- a-Ge₂₃Sb₁₁Se₄₂S₂₄: r2SCAN with HSE06's shift (remark: a learned potential made the glass) real part of the refractive index at 1550 nm 2.467
- a-Ge₄₉Te₅₁: r2SCAN with HSE06's shift (remark: a learned potential made the glass) real part of the refractive index at 1550 nm 4.730
- a-In0.56Mg0.21Ga0.16Sn0.07O1.43: r2SCAN+rVV10 (remark: a learned potential made the glass) density 6.058 g cm⁻³, Young's modulus of elasticity 120 GPa, mean cation coordination number 5.41, average bond length d_avg 2.097 Å, ΔEf -2.02 eV/atom
- amorphous Sn50Ge28Zn22 oxide: r2SCAN+rVV10 (remark: a learned potential made the glass) density 5.745 g cm⁻³, Young's modulus of elasticity 102 GPa, mean cation coordination number 5.22, average bond length d_avg 1.993 Å, ΔEf -1.70 eV/atom
- a-In₅As₃₈Se₅₇: r2SCAN+rVV10 (remark: a learned potential made the glass) density 4.630 g cm⁻³, Young's modulus of elasticity 18.8 GPa, mean number of nearest neighbours 2.59, average bond length d_avg 2.478 Å, ΔEf -0.0923 eV/atom
- a-(ZrO₂)₀.₇₆(MgO)₀.₂₄: r2SCAN with HSE06's shift (remark: a learned potential made the glass) theoretical Tauc bandgap Eg 5.18 eV, real part of the refractive index at 633 nm 2.117
- a-Ge₅Se₈₉S₆: r2SCAN+rVV10 (remark: a learned potential made the glass) density 4.102 g cm⁻³, Young's modulus of elasticity 11.5 GPa, mean number of nearest neighbours 2.11, average bond length d_avg 2.347 Å, ΔEf 0.0488 eV/atom
- amorphous Al57Hf43 oxynitride with 12% N: DFT-r2SCAN (remark: a learned potential made the glass) static dielectric constant ε0 13.6
- a-(SnO₂)₀.₆(Al₂O₃)₀.₁₁₂(SiO₂)₀.₂₂₄(In₂O₃)₀.₀₆₅: r2SCAN with HSE06's shift (remark: a learned potential made the glass) theoretical Tauc bandgap Eg 3.01 eV, real part of the refractive index at 633 nm 1.905
- a-(Al₂O₃)₀.₄₃₉(Ta₂O₅)₀.₃₁₆(SiO₂)₀.₂₄₆: a learned potential density 4.694 g cm⁻³, number density (ρN) 72.99 atoms/nm³, mean cation coordination number 4.715
- a-Ge₃₃As₉Te₅₈: r2SCAN+rVV10 (remark: a learned potential made the glass) density 5.400 g cm⁻³, Young's modulus of elasticity 25.4 GPa, mean number of nearest neighbours 2.78, average bond length d_avg 2.661 Å, ΔEf 0.0629 eV/atom
- a-Ge₁₂Sb₂₇Se₁₂S₄₉: r2SCAN+rVV10 (remark: a learned potential made the glass) density 3.894 g cm⁻³, Young's modulus of elasticity 18.3 GPa, mean number of nearest neighbours 2.54, average bond length d_avg 2.433 Å, ΔEf -0.227 eV/atom
- amorphous Ti74Hf19Ba7 oxide: r2SCAN+rVV10 (remark: a learned potential made the glass) density 5.228 g cm⁻³, Young's modulus of elasticity 116 GPa, mean cation coordination number 6.09, average bond length d_avg 2.082 Å, ΔEf -3.40 eV/atom
- a-(ZrO₂)₀.₄₂₇(SiO₂)₀.₂₉₂(HfO₂)₀.₂₄(La₂O₃)₀.₀₄₂: DFT-r2SCAN (remark: a learned potential made the glass) static dielectric constant ε0 17.8
- a-(Ta₂O₅)₀.₂₉(ZrO₂)₀.₄₆₅(TiO₂)₀.₂₄₅: r2SCAN with HSE06's shift (remark: a learned potential made the glass) theoretical Tauc bandgap Eg 4.42 eV, real part of the refractive index at 633 nm 2.194
- a-Hf₀.₃₉Zr₀.₃₆La₀.₂₅O₀.₉₃₈N₀.₆₂₅: r2SCAN with HSE06's shift (remark: a learned potential made the glass) theoretical Tauc bandgap Eg 3.39 eV, real part of the refractive index at 633 nm 2.404
- a-(ZrO₂)₀.₇₄(WO₃)₀.₂₆: r2SCAN with HSE06's shift (remark: a learned potential made the glass) theoretical Tauc bandgap Eg 4.22 eV, real part of the refractive index at 633 nm 2.141
- a-Ge₂₂Te₅₅Se₂₃: DFT-r2SCAN (remark: a learned potential made the glass) static dielectric constant ε0 19.0
- a-(Al₂O₃)₀.₃₁₆(HfO₂)₀.₄₄₇(ZrO₂)₀.₂₃₇: r2SCAN with HSE06's shift (remark: a learned potential made the glass) theoretical Tauc bandgap Eg 5.61 eV, real part of the refractive index at 633 nm 1.935
- a-Ga₁₃Ag₉As₂₂Se₅₆: r2SCAN+rVV10 (remark: a learned potential made the glass) density 4.970 g cm⁻³, Young's modulus of elasticity 24.5 GPa, mean number of nearest neighbours 3.05, average bond length d_avg 2.489 Å, ΔEf -0.212 eV/atom
- a-(HfO₂)₀.₇₆₅(Ta₂O₅)₀.₂₃₅: DFT-r2SCAN (remark: a learned potential made the glass) static dielectric constant ε0 18.8
- amorphous Lu50La39Al11 oxide: r2SCAN with HSE06's shift (remark: a learned potential made the glass) theoretical Tauc bandgap Eg 5.02 eV, real part of the refractive index at 633 nm 2.004
- a-Ge₂₉As₃₃Se₃₈: r2SCAN with HSE06's shift (remark: a learned potential made the glass) real part of the refractive index at 1550 nm 3.361
- amorphous As28In11Se61: r2SCAN+rVV10 (remark: a learned potential made the glass) density 4.765 g cm⁻³, Young's modulus of elasticity 18.2 GPa, average bond length d_avg 2.526 Å, ΔEf -0.177 eV/atom
- a-SiO₁.₁₂₈N₀.₅₈₁: r2SCAN+rVV10 (remark: a learned potential made the glass) density 2.489 g cm⁻³, Young's modulus of elasticity 116 GPa, mean cation coordination number 3.98, average bond length d_avg 1.671 Å, ΔEf -2.20 eV/atom
- a-Si₀.₇₈Al₀.₂₂O₀.₇₃₈N₀.₇₆₈: r2SCAN+rVV10 (remark: a learned potential made the glass) density 2.855 g cm⁻³, Young's modulus of elasticity 171 GPa, mean cation coordination number 4.09, average bond length d_avg 1.732 Å, ΔEf -1.95 eV/atom
- amorphous Zn60In20Sn20 oxide: r2SCAN+rVV10 (remark: a learned potential made the glass) density 6.224 g cm⁻³, Young's modulus of elasticity 105 GPa, mean cation coordination number 4.86, average bond length d_avg 2.052 Å, ΔEf -1.66 eV/atom
- a-(GeO₂)₀.₉₃₆(Ta₂O₅)₀.₀₆₄: r2SCAN+rVV10 (remark: a learned potential made the glass) density 4.069 g cm⁻³, Young's modulus of elasticity 43.3 GPa, mean cation coordination number 4.18, average bond length d_avg 1.778 Å, ΔEf -1.88 eV/atom
- a-BSiOxNy (B:Si = 64:36, O:N = 53:47): r2SCAN+rVV10 (remark: a learned potential made the glass) density 2.147 g cm⁻³, Young's modulus of elasticity 87.0 GPa, mean cation coordination number 3.32, average bond length d_avg 1.532 Å, ΔEf -1.78 eV/atom
- a-Ge₁₇Sb₂₅Te₃₇Se₂₁: r2SCAN with HSE06's shift (remark: a learned potential made the glass; this method failed a lab check: Tauc gap, between like materials) theoretical Tauc bandgap Eg 0.801 eV
- a-As₅₀Sb₁₂Se₃₈: r2SCAN+rVV10 (remark: a learned potential made the glass) density 4.731 g cm⁻³, Young's modulus of elasticity 18.3 GPa, mean number of nearest neighbours 2.64, average bond length d_avg 2.512 Å, ΔEf -0.00480 eV/atom
- amorphous Hf31Y29La26Si14 oxide: r2SCAN with HSE06's shift (remark: a learned potential made the glass) theoretical Tauc bandgap Eg 5.59 eV, real part of the refractive index at 633 nm 1.976